Calculated properties

We ran ωB97M-V//ωB97X-D3(BJ) on gaseous SiCl3(NEtMe) (name: trichloro(ethylmethylamino)silane) and found that its proportion of N 2p character in the vertically ionised molecular orbital is 67 %, its proportion of H 1s character in the vertically ionised molecular orbital is 11 %, its proportion of C 2p character in the vertically ionised molecular orbital is 9 %, its proportion of Cl 3p character in the vertically ionised molecular orbital is 7 % and its root-mean-square orbital radius r<sub>rms</sub> of the electron removed by vertical ionization is 1.7 angstrom.

When gaseous InCl(NMe2)2 (name: chlorobis(dimethylamido)indium) is calculated with ωB97M-V//ωB97X-D3(BJ), the proportion of N 2p character in the vertically ionised molecular orbital is 76 %, the proportion of H 1s character in the vertically ionised molecular orbital is 18 % and the root-mean-square orbital radius r<sub>rms</sub> of the electron removed by vertical ionization is 2.1 angstrom.

We ran ωB97M-V//ωB97X-D3(BJ) on gaseous MgCp(NHMe) (name: (cyclopentadienyl)(methylamido)magnesium) and found that its proportion of N 2p character in the vertically ionised molecular orbital is 84 %, its proportion of H 1s character in the vertically ionised molecular orbital is 10 % and its root-mean-square orbital radius r<sub>rms</sub> of the electron removed by vertical ionization is 1.5 angstrom.

We ran ωB97M-V//ωB97X-D3(BJ) on gaseous SnH3(NCO) (name: trihydrido(isocyanato)tin) and found that its proportion of N 2p character in the vertically ionised molecular orbital is 52 %, its proportion of O 2p character in the vertically ionised molecular orbital is 32 %, its proportion of H 1s character in the vertically ionised molecular orbital is 10 % and its root-mean-square orbital radius r<sub>rms</sub> of the electron removed by vertical ionization is 1.8 angstrom.

When gaseous GaH(NMe2)2 (name: bis(dimethylamido)hydridogallium) is calculated with ωB97M-V//ωB97X-D3(BJ), the proportion of N 2p character in the vertically ionised molecular orbital is 77 %, the proportion of H 1s character in the vertically ionised molecular orbital is 19 % and the root-mean-square orbital radius r<sub>rms</sub> of the electron removed by vertical ionization is 2.3 angstrom.

We ran ωB97M-V//ωB97X-D3(BJ) on gaseous GeF3(NH2) (name: aminotrifluorogermane) and found that its proportion of N 2p character in the vertically ionised molecular orbital is 88 %, its proportion of F 2p character in the vertically ionised molecular orbital is 5 % and its root-mean-square orbital radius r<sub>rms</sub> of the electron removed by vertical ionization is 1.2 angstrom.

When gaseous NsBu2 (name: di-sec-butylaminyl radical) is calculated with ωB97M-V//ωB97X-D3(BJ), the proportion of N 2p character in the vertically ionised molecular orbital is 72 %, the proportion of C 2p character in the vertically ionised molecular orbital is 19 %, the proportion of H 1s character in the vertically ionised molecular orbital is 6 % and the root-mean-square orbital radius r<sub>rms</sub> of the electron removed by vertical ionization is 1.6 angstrom.